Simulation summary

Crystal, Case, Functional, Remark, Quadrupole coupling C_Q of ⁶⁷Zn [MHz]
InGaZnO4 in the amorphous phase, "Zn atom (bonded to 4 O; 3.47 Å from the defect) at an O vacancy (charge 0; the missing O was bonded to 2 Ga and 2 Zn; nearest metals Ga at 1.4 Å, Zn at 1.6 Å, Zn at 2.3 Å, Ga at 2.4 Å and Zn at 3.5 Å)", HSE06 on r2SCAN geometries, such values missed their lab check; a learned potential made the glass, -18.4
non-crystalline In–Ga–Zn oxide with [In]:[Ga]:[Zn] = 2:2:1, "Zn atom (bonded to 4 O; 3.69 Å from the defect) at interstitial H (charge -1; as a hydroxyl; nearest metals In at 2.6 Å, In at 2.6 Å, In at 2.8 Å, Zn at 3.1 Å and In at 3.2 Å)", HSE06 on r2SCAN geometries, "such values missed their lab check; a learned potential made the glass; metals trap two of the electrons, and in HSE06 such forms are almost never as stable as charge +1; includes a lasting rearrangement of the glass", 17.3
amorphous In-Ga-Zn oxide (In:Ga:Zn = 10:1:1), "Zn atom (bonded to 4 O; 2.76 Å from the defect) at an O vacancy holding two H (charge +2; as one H on metal and a hydroxyl; the missing O was bonded to 2 In, 1 Ga and 1 Zn; nearest metals In at 2.1 Å, Zn at 2.2 Å, In at 2.2 Å, Ga at 2.4 Å and Ga at 3.7 Å)", LAK on r2SCAN geometries, such values missed their lab check; a learned potential made the glass, 28.9
non-crystalline In–Ga–Zn oxide with [In]:[Ga]:[Zn] = 1:1:2, "Zn atom (bonded to 3 O; to 4 O without the defect; 3.16 Å from the defect) at interstitial H (charge +1; as a hydroxyl; nearest metals Zn at 2.3 Å, In at 2.5 Å, Zn at 2.6 Å, In at 2.7 Å and Zn at 3.2 Å)", HSE06 on r2SCAN geometries, such values missed their lab check; a learned potential made the glass, 55.7